CsNa2Bi (#166), neutral interstitial H (H_i), relative to the pure elements, supercell of 32 atoms / r2SCAN+rVV10 (remark: doubtful: it includes the strain energy of another functional's geometry) / defect formation energy: 0.8 eV
Cd2SnSe2S2 (#1) / DFT (PBEsol) / mean electron mass: 0.12 electron masses
Sr2Au3Ag(010) surface (#8), 9.4 Å thick film / DFT (PBEsol) / surface energy: 0.9 J/m²
ordered Ag3In0.5Al0.5 (#148) / DFT (PBEsol) (remark: without LO-TO splitting) / top optical phonon: 231 cm⁻¹
GaAl4PAs4 (Imm2) / HSEsol / calculated band gap: 2.0 eV
Ba2Ga3Si(11-20) surface (#187), 6.5 Å thick film / BLYP / density of states within about 0.2 eV of the Fermi level: 0.719 states/eV per atom
Be3ZnTe4 (#215), As incorporated on the Te sublattice (AsTe), on 1 of 32 sublattice sites / HSE06 hybrid DFT / calculated widest gap near the Fermi level: 2.509 eV / calculated gap between filled and empty levels: 0.000 eV
AgNCO (#148), S incorporated on the O sublattice (SO), on 1 of 6 sublattice sites / DFT-LDA / substitution energy: 0.9 eV
MgCd2Se3 (#164) / MS0 / energy of formation: -0.7 eV per atom
Ba2AgAu4Sb3 (#21), Mg incorporated on the Au sublattice (MgAu) (site 3 of 3), on 1 of 12 sublattice sites / DFT (PBEsol) / substitution energy: 0.4 eV
Ti3TaW4(100) surface (#35), 4.7 Å thick film / DFT (PBEsol) / surface energy: 3.0 J/m²
SrRhAs (#198) / r2SCAN+SOC / volume: 23 Å³ per atom
Cr2WMoC4 (Pmm2), Co substituting for Cr (site 2 of 2), 1 in 8 / DFT (PBEsol) / substitution energy: 1.7 eV
RbHgBiBr6(11-20) surface (#149), 14.6 Å thick film / r2SCAN meta-GGA / mean distance to the nearest neighbour: 2.749 Å / distance between the film's outermost nuclei: 14.38 Å / shortest distance between two atoms: 2.467 Å
YC3O6H3 (#160), Br incorporated on the O sublattice (BrO) (2-fold site), on 1 of 12 sublattice sites / TASK / net spin moment of the cell: 1 μB / largest spin moment on one atom: 0.425 μB
ZrMoO5 (C2/c), H substituting for O (site 2 of 3), 1 in 20 / DD-r2SCANH (remark: doubtful: the result may have an error that comes from the set-up or the analysis) / largest spin moment on one atom: 0.467 μB
Sc5Ni2Sn (Fmmm), neutral Ni-on-Sn antisite, 32-atom cell, from the pure elements / HSE06 hybrid DFT (remark: doubtful: it includes the strain energy of another functional's geometry) / defect formation energy: 1.3 eV
V2Mn3Al (P4/mmm) / SOGGA (remark: doubtful) / density of states within about 0.2 eV of the Fermi level: 0.810 states/eV per atom / spin polarisation near the Fermi level: -44.62 % / largest spin moment on one atom: 2.019 μB
LiLa4Ti3O12 (#2) / DFT (PBEsol) / density of states within about 0.4 eV of the Fermi level: 0.286 states/eV per atom / spin polarisation near the Fermi level: 14.92 % / largest spin moment on one atom: 0.173 μB
PbTiO3 (C2/c) / DFT (PBEsol) / lattice constant a: 11.35 Å / lattice constant b: 10.32 Å / lattice constant c: 6.037 Å
scheelite-type LuPO4(001) surface, 5.5 Å thick film / r2SCAN+rVV10 / ionization potential: 7.6 eV
Sc4Ru3Co (I4/mmm), (100) surface, 6.7 Å film / r2SCAN+rVV10 / density of states within about 0.2 eV of the Fermi level: 0.727 states/eV per atom / spin polarisation near the Fermi level: -9.49 % / largest spin moment on one atom: 1.586 μB
Hf2CrRh (P4/mmm), (110) surface, 4.5 Å film / HSE06 hybrid DFT / density of states within about 0.2 eV of the Fermi level: 0.574 states/eV per atom / spin polarisation near the Fermi level: -32.91 % / largest spin moment on one atom: 3.587 μB
ordered GaSe0.5S0.5 (#6), sheet, 1 ML / HSE12s / calculated band gap: 3.1 eV
Cd2Zn5S5Se2 (R3m), neutral O interstitial, 42-atom cell, from the pure elements / PBEsol+D3(BJ) (remark: doubtful: it includes the strain energy of another functional's geometry) / defect formation energy: 0.4 eV
BiRuF6 (#148) / r2SCAN meta-GGA / largest spin moment on one atom: 0.733 μB
MgNbCo2(110) surface (#225), 4.2 Å thick film / rVV10+SOC / net moment: 0.0 μB per atom
La5Au (#123), Zr incorporated on the La sublattice (ZrLa) (next to 12 La), on 1 of 20 sublattice sites / r2SCAN meta-GGA / density of states within about 0.4 eV of the Fermi level: 1.254 states/eV per atom
La4Cu2O (#139) / HSE06 hybrid DFT / calculated band gap: 0.0 eV
Ag2GeSTe2(100) surface (#36), 13.0 Å thick film / HSEsol (remark: doubtful: it includes the strain energy of another functional's geometry) / surface energy: 0.1 J/m²
Sn2InSbTe5 (P21) / r2SCAN meta-GGA (remark: doubtful: it includes the strain energy of another functional's geometry) / energy of formation: -0.2 eV per atom
YRu2Ge2 (#139), As incorporated on the Ge sublattice (AsGe), on 1 of 10 sublattice sites / PET-OMAD-S (machine-learned potential) / substitution energy: -0.3 eV